Calculated properties

Ni substituting for Co (next to 4 Co, 4 Cu and 4 Fe) in tetragonal Fe2Co3Cu3 (P-4m2) (8.33% Ni) was studied in PBEsol, where its density of states within about 0.4 eV of the Fermi level equals 0.811 states/eV per atom, its spin polarisation near the Fermi level equals -56.39 %, its net spin moment of the cell equals 39.41 μB and its largest spin moment on one atom equals 2.649 μB.
Within GAM, Sn substituting for Al in Y3Ni6Al2 (Im-3m) (1 in 8) is found to have a density of states within about 0.4 eV of the Fermi level of 0.704 states/eV per atom.